DFT results

Calculations on hexagonal MoS2Se2W (space group P-6m2) with GFN1-xTB (tight binding) yield a compression modulus of 54 GPa.